Crystal  Symmetry  Functional  Result
Ge2TeSe  R3m  DFT-PBEsol  lattice constant a 4.046 Å; lattice constant c 40.61 Å; density 6.087 g/cm³; mean distance to the nearest neighbour 2.748 Å; shortest distance between two atoms 2.682 Å
Sn3GeSi2  P3m1  DFT-PBE  lattice constant a 4.327 Å; lattice constant c 10.59 Å